Calculated properties

crystal; space group; case; functional; result
YO(OH); No. 11; (001) surface plane; r2SCAN; ionization energy 4.89 eV
Ag2ZnSiSe4; Pc; -; r2SCAN; "ρ_calc 5.36 g/cc; energy above the convex hull of competing phases 6 meV atom⁻¹; cohesive energy per atom 3.22 eV atom⁻¹"